Calculated properties

HfGaAl in Imma / r2SCAN / electrons per atom (filled shells, Al 3p) 2.2 / band centre from the Fermi level (filled shells, Al 3p) -4.46 eV
PrPdCd in P-62m / r2SCAN / electrons per atom (filled shells, Pr 5d) 2.4 / band centre from the Fermi level (filled shells, Pr 5d) -2.07 eV / electrons per atom (filled shells, Pd 4d) 9.4 / band centre from the Fermi level (filled shells, Pd 4d) -3.16 eV / electrons per atom (filled shells, Cd 4d) 9.9 / band centre from the Fermi level (filled shells, Cd 4d) -9.01 eV
HgPSe2S in P-1 / r2SCAN+rVV10 / electrons per atom (filled shells, Hg 5d) 9.9 / band centre from the valence band top (filled shells, Hg 5d) -6.53 eV / electrons per atom (filled shells, P 3p) 3.0 / electrons per atom (filled shells, Se 4p) 4.5 / band centre from the valence band top (filled shells, Se 4p) -2.54 eV / electrons per atom (filled shells, S 3p) 4.6
MnPbNaBr<sub>5</sub> in C2/c, no. 15 / r2SCAN+U+rVV10 / electrons per atom (filled shells, Pb 6s) 2.0 / band centre from the valence band top (filled shells, Pb 6s) -6.45 eV / electrons per atom (filled shells, Pb 6p) 1.4 / electrons per atom (filled shells, Mn 3d) 5.2 / band centre from the valence band top (filled shells, Mn 3d) -3.28 eV / electrons per atom (filled shells, Br 4p) 5.5
ZnCuSc<sub>2</sub> in Fm-3m, no. 225 / r2SCAN / electrons per atom (filled shells, Sc 3d) 2.0 / band centre from the Fermi level (filled shells, Sc 3d) -1.74 eV / electrons per atom (filled shells, Cu 3d) 9.7 / band centre from the Fermi level (filled shells, Cu 3d) -3.25 eV / electrons per atom (filled shells, Zn 3d) 9.9 / band centre from the Fermi level (filled shells, Zn 3d) -7.32 eV
RbSrB<sub>3</sub>H<sub>12</sub> in Pna2<sub>1</sub>, no. 33 / r2SCAN / electrons per atom (filled shells, Rb 4p) 6.0 / band centre from the valence band top (filled shells, Rb 4p) -8.49 eV / electrons per atom (filled shells, B 2p) 2.9 / band centre from the valence band top (filled shells, B 2p) -0.90 eV / electrons per atom (filled shells, H 1s) 1.0 / band centre from the valence band top (filled shells, H 1s) -2.08 eV
La<sub>4</sub>C<sub>2</sub>N<sub>5</sub> in C2/m, no. 12 / r2SCAN / electrons per atom (filled shells, La 5d) 1.5 / band centre from the Fermi level (filled shells, La 5d) -3.59 eV / electrons per atom (filled shells, La 4f) 0.2 / band centre from the Fermi level (filled shells, La 4f) -2.71 eV / electrons per atom (filled shells, C 2p) 1.7 / band centre from the Fermi level (filled shells, C 2p) -6.40 eV
Cs2S5 in P212121 / r2SCAN+rVV10 / electrons per atom (filled shells, Cs 5p) 6.0 / band centre from the valence band top (filled shells, Cs 5p) -8.02 eV / electrons per atom (filled shells, S 3p) 4.4 / band centre from the valence band top (filled shells, S 3p) -3.07 eV
AgPd<sub>7</sub>Sb<sub>2</sub> in I4/mmm, no. 139 / r2SCAN / electrons per atom (filled shells, Sb 5p) 3.2 / band centre from the Fermi level (filled shells, Sb 5p) -4.33 eV
PuHBrCl in R3m, no. 160 / r2SCAN+rVV10 / electrons per atom (filled shells, Pu 6d) 2.0 / electrons per atom (filled shells, Pu 5f) 5.3 / band centre from the valence band top (filled shells, Pu 5f) -0.93 eV / electrons per atom (filled shells, H 1s) 1.0 / band centre from the valence band top (filled shells, H 1s) -3.61 eV / electrons per atom (filled shells, Br 4p) 5.2
C<sub>14</sub>H<sub>8</sub>ClCuN<sub>4</sub> in P2/c, no. 13 / r2SCAN+rVV10 / electrons per atom (filled shells, H 1s) 0.6 / band centre from the valence band top (filled shells, H 1s) -7.58 eV / electrons per atom (filled shells, Cl 3p) 5.6 / band centre from the valence band top (filled shells, Cl 3p) -4.08 eV
PuHgCs<sub>2</sub>Cl<sub>6</sub> in Pmmn, no. 59 / r2SCAN+rVV10 / electrons per atom (filled shells, Cs 5p) 6.0 / band centre from the valence band top (filled shells, Cs 5p) -7.64 eV / electrons per atom (filled shells, Hg 5d) 10 / band centre from the valence band top (filled shells, Hg 5d) -4.31 eV / electrons per atom (filled shells, Pu 6d) 2.2 / electrons per atom (filled shells, Pu 5f) 4.9
Mn<sub>3</sub>Co<sub>5</sub>O<sub>16</sub> in Cm, no. 8 / r2SCAN+U / electrons per atom (filled shells, Co 3d) 6.9 / band centre from the valence band top (filled shells, Co 3d) -3.45 eV / electrons per atom (filled shells, Mn 3d) 4.8 / band centre from the valence band top (filled shells, Mn 3d) -3.86 eV / electrons per atom (filled shells, O 2p) 4.8 / band centre from the valence band top (filled shells, O 2p) -3.14 eV
FeCaO<sub>2</sub>Cl in C2/m, no. 12 / r2SCAN+U / electrons per atom (filled shells, Fe 3d) 5.7 / band centre from the valence band top (filled shells, Fe 3d) -5.43 eV / electrons per atom (filled shells, O 2p) 5.2 / band centre from the valence band top (filled shells, O 2p) -2.54 eV / electrons per atom (filled shells, Cl 3p) 5.8 / band centre from the valence band top (filled shells, Cl 3p) -2.34 eV
Zn17In2 in R-3m / r2SCAN / electrons per atom (filled shells, Zn 3d) 10 / band centre from the Fermi level (filled shells, Zn 3d) -7.92 eV / electrons per atom (filled shells, In 5s) 1.8 / band centre from the Fermi level (filled shells, In 5s) -4.88 eV / electrons per atom (filled shells, In 5p) 2.8 / band centre from the Fermi level (filled shells, In 5p) -3.66 eV
ZrHfC in P3m1, no. 156 / r2SCAN / electrons per atom (filled shells, Hf 5d) 2.9 / band centre from the Fermi level (filled shells, Hf 5d) -2.22 eV / electrons per atom (filled shells, Zr 4d) 2.9 / band centre from the Fermi level (filled shells, Zr 4d) -2.10 eV / electrons per atom (filled shells, C 2p) 3.3 / band centre from the Fermi level (filled shells, C 2p) -3.31 eV
Pd<sub>5</sub>RuY<sub>6</sub> in Cmmm, no. 65 / r2SCAN / electrons per atom (filled shells, Y 4d) 2.0 / band centre from the Fermi level (filled shells, Y 4d) -2.41 eV / electrons per atom (filled shells, Ru 4d) 7.5 / band centre from the Fermi level (filled shells, Ru 4d) -1.75 eV / electrons per atom (filled shells, Pd 4d) 9.3 / band centre from the Fermi level (filled shells, Pd 4d) -3.45 eV
NbFeRuZn in I-4m2 / r2SCAN / electrons per atom (filled shells, Nb 4d) 4.5 / band centre from the Fermi level (filled shells, Nb 4d) -2.64 eV / electrons per atom (filled shells, Fe 3d) 6.7 / band centre from the Fermi level (filled shells, Fe 3d) -2.70 eV / electrons per atom (filled shells, Ru 4d) 7.5 / band centre from the Fermi level (filled shells, Ru 4d) -2.54 eV
C<sub>26</sub>H<sub>36</sub>Br<sub>2</sub>N<sub>4</sub>O<sub>6</sub> in P-1, no. 2 / r2SCAN+rVV10 / electrons per atom (filled shells, C 2p) 2.8 / band centre from the valence band top (filled shells, C 2p) -4.76 eV / electrons per atom (filled shells, H 1s) 0.7 / band centre from the valence band top (filled shells, H 1s) -5.11 eV / electrons per atom (filled shells, O 2p) 4.7 / band centre from the valence band top (filled shells, O 2p) -3.64 eV
Sn<sub>4</sub>Au<sub>3</sub>CuSr<sub>2</sub> in P-4m2, no. 115 / r2SCAN / electrons per atom (filled shells, Cu 3d) 9.8 / band centre from the Fermi level (filled shells, Cu 3d) -2.90 eV / electrons per atom (filled shells, Au 5d) 9.7 / band centre from the Fermi level (filled shells, Au 5d) -5.07 eV / electrons per atom (filled shells, Sn 5s) 1.6 / band centre from the Fermi level (filled shells, Sn 5s) -7.39 eV
BeBaP<sub>2</sub>O<sub>7</sub> in P-1, no. 2 / r2SCAN / electrons per atom (filled shells, Ba 5p) 5.9 / band centre from the valence band top (filled shells, Ba 5p) -10.21 eV / electrons per atom (filled shells, P 3p) 1.1 / band centre from the valence band top (filled shells, P 3p) -5.36 eV / electrons per atom (filled shells, O 2p) 5.1 / band centre from the valence band top (filled shells, O 2p) -2.85 eV
Ag<sub>2</sub>La<sub>8</sub>C in C2/m, no. 12 / r2SCAN / electrons per atom (filled shells, C 2p) 3.1 / band centre from the Fermi level (filled shells, C 2p) -1.79 eV
ZnGeF6 in Fm-3m / r2SCAN / electrons per atom (filled shells, F 2p) 5.7 / band centre from the valence band top (filled shells, F 2p) -2.00 eV
Ti(SO<sub>4</sub>)<sub>2</sub>·2H<sub>2</sub>O in P2<sub>1</sub>/c, no. 14 / r2SCAN+rVV10 / electrons per atom (filled shells, O 2p) 4.9 / band centre from the valence band top (filled shells, O 2p) -3.08 eV
SnYBa in P4/nmm, no. 129 / r2SCAN / electrons per atom (filled shells, Ba 5p) 6.0 / band centre from the Fermi level (filled shells, Ba 5p) -14.36 eV / electrons per atom (filled shells, Y 4d) 2.0 / band centre from the Fermi level (filled shells, Y 4d) -1.45 eV / electrons per atom (filled shells, Sn 5s) 1.5 / band centre from the Fermi level (filled shells, Sn 5s) -7.04 eV
InPd<sub>8</sub>V<sub>2</sub> in C2/m, no. 12 / r2SCAN / electrons per atom (filled shells, In 5p) 2.1 / band centre from the Fermi level (filled shells, In 5p) -3.62 eV
Cu<sub>10</sub>Ni<sub>2</sub>Y in Fmmm, no. 69 / r2SCAN / electrons per atom (filled shells, Y 4d) 2.3 / band centre from the Fermi level (filled shells, Y 4d) -3.08 eV / electrons per atom (filled shells, Ni 3d) 9.0 / band centre from the Fermi level (filled shells, Ni 3d) -1.72 eV / electrons per atom (filled shells, Cu 3d) 9.8 / band centre from the Fermi level (filled shells, Cu 3d) -3.09 eV
Sc3PTe2 in C2/c / r2SCAN / electrons per atom (filled shells, Te 5p) 4.7 / band centre from the Fermi level (filled shells, Te 5p) -4.22 eV
Ni<sub>2</sub>CoLa<sub>4</sub> in C2/m, no. 12 / r2SCAN / electrons per atom (filled shells, Ni 3d) 8.8 / band centre from the Fermi level (filled shells, Ni 3d) -2.10 eV
NiCaGe<sub>3</sub> in Cmmm, no. 65 / r2SCAN / electrons per atom (filled shells, Ni 3d) 8.9 / band centre from the Fermi level (filled shells, Ni 3d) -2.28 eV / electrons per atom (filled shells, Ge 4s) 1.5 / band centre from the Fermi level (filled shells, Ge 4s) -8.76 eV / electrons per atom (filled shells, Ge 4p) 3.0 / band centre from the Fermi level (filled shells, Ge 4p) -3.28 eV
caesium tetrachlorozincate (Cs<sub>2</sub>ZnCl<sub>4</sub>) in Pnma, no. 62 / r2SCAN+rVV10 / electrons per atom (filled shells, Cs 5p) 6.0 / band centre from the valence band top (filled shells, Cs 5p) -5.99 eV / electrons per atom (filled shells, Zn 3d) 10 / band centre from the valence band top (filled shells, Zn 3d) -4.69 eV / electrons per atom (filled shells, Cl 3p) 5.7 / band centre from the valence band top (filled shells, Cl 3p) -1.03 eV
K2PaIr3O12 in C2 / r2SCAN / electrons per atom (filled shells, K 3p) 6.0 / band centre from the Fermi level (filled shells, K 3p) -13.09 eV / electrons per atom (filled shells, Pa 6d) 1.6 / band centre from the Fermi level (filled shells, Pa 6d) -3.97 eV / electrons per atom (filled shells, Pa 5f) 1.5 / band centre from the Fermi level (filled shells, Pa 5f) -2.46 eV